Calculated properties

According to DFT-r2SCAN, a neutral vacancy on the sulfur sublattice (site 1 of 4) in S4 Se4 V1 W3 in No. 156 (36-atom cell, from the pure elements) (remark: doubtful: it includes the strain energy of another functional's geometry) has a formation energy of 3.42 eV. At the DFT-HSE06 level, a neutral vacancy on the aluminum sublattice (13-fold site) in Al4 Ir3 Pt1 in No. 123 (32-atom cell, from the pure elements) (remark: doubtful: it includes the strain energy of another functional's geometry) shows a formation energy of 2.80 eV. At the DFT-PBEsol level, a neutral O interstitial in PdS in P-3m1 (under +2% of biaxial strain in the (0001) plane, 36-atom cell, Pd-rich) shows a formation energy of -0.25 eV. At the DFT-r2SCAN level, a neutral tellurium-on-nickel antisite defect in Ni1 O4 Te1 in No. 2 (36-atom cell, from the pure elements) (remark: doubtful: the cell's symmetry or starting geometry may have kept it from a lower structure) shows a formation energy of 4.40 eV.